formula  functional  remark  Δ_rE for separately adsorbed species [eV]
elementary step *SiCl2I → *SiClI + *Cl on tetragonal-phase MoSi2(110) with mixed Mo/Si termination  RPBE//rev-vdW-DF2  not checked against measurements  -0.13